{"compound": "POCl3 on α-cristobalite SiO2(101) with 4.9 single silanols per nm²", "system": "molecular adsorbate, areal density 0.61 nm⁻²", "method": "r2SCAN+rVV10", "deformation energy of the substrate [eV]": 0.22, "E(adsorbate in adsorbed geometry) − E(relaxed free adsorbate) [eV]": 0.03, "interaction energy of the deformed adsorbate and surface [eV]": -0.92, "nonlocal correlation contribution to the adsorption energy (dispersion) [eV]": -0.26, "ΔZPVE upon adsorption [eV]": 0.02, "highest harmonic wavenumber of the adsorbate [cm-1]": 1257}
{"compound": "ZnEt2 adsorbed on bare α-Al2O3(0001)", "system": "molecular adsorbate, areal density 0.73 nm⁻²", "method": "r2SCAN+rVV10", "remark": "at best metastable, as a reacted form is lower in r2SCAN+rVV10", "deformation energy of the substrate [eV]": 0.95, "E(adsorbate in adsorbed geometry) − E(relaxed free adsorbate) [eV]": 1.39, "interaction energy of the deformed adsorbate and surface [eV]": -4.54, "nonlocal correlation contribution to the adsorption energy (dispersion) [eV]": -0.48}
{"compound": "pyridine adsorbed on Si(111), with one Cl on each top Si atom", "system": "molecular adsorbate, areal density 0.87 nm⁻²", "method": "r2SCAN+rVV10", "deformation energy of the substrate [eV]": 0.00, "E(adsorbate in adsorbed geometry) − E(relaxed free adsorbate) [eV]": 0.00, "interaction energy of the deformed adsorbate and surface [eV]": -0.31, "nonlocal correlation contribution to the adsorption energy (dispersion) [eV]": -0.22}
{"compound": "SiMe3(OMe) adsorbed on hydroxylated monoclinic ZrO2(-111), with 4.5 bridging OH per nm²", "system": "coverage 0.75 per nm², intact", "method": "r2SCAN+rVV10", "remark": "a bond of the surface opens", "deformation energy of the substrate [eV]": 0.35, "E(adsorbate in adsorbed geometry) − E(relaxed free adsorbate) [eV]": 0.24, "interaction energy of the deformed adsorbate and surface [eV]": -1.65, "nonlocal correlation contribution to the adsorption energy (dispersion) [eV]": -0.45}
{"compound": "MeOH adsorbed on hydroxylated monoclinic HfO2(-111), with 2.3 terminal OH, 2.3 bridging OH and 2.3 H2O per nm²", "system": "molecular adsorbate, areal density 0.76 nm⁻²", "method": "r2SCAN+rVV10", "deformation energy of the substrate [eV]": 0.19, "E(adsorbate in adsorbed geometry) − E(relaxed free adsorbate) [eV]": 0.04, "interaction energy of the deformed adsorbate and surface [eV]": -1.44, "nonlocal correlation contribution to the adsorption energy (dispersion) [eV]": -0.22, "ΔZPVE upon adsorption [eV]": 0.07, "highest harmonic wavenumber of the adsorbate [cm-1]": 3536}